DFT results

| Crystal | Case | Method | Remark | Quadrupole coupling C_Q of ¹¹⁵In [MHz] |
|---|---|---|---|---|
| amorphous 3:1:1 indium-gallium-zinc oxide | In atom (bonded to 5 O; 3.12 Å from the defect) at interstitial H (charge +1; as a hydroxyl; nearest metals In at 2.5 Å, In at 2.8 Å, In at 2.9 Å, In at 3.1 Å and In at 3.1 Å) | HSE06 on r²SCAN geometries | such values missed their lab check, which had only other elements; a learned potential made the glass | 201 |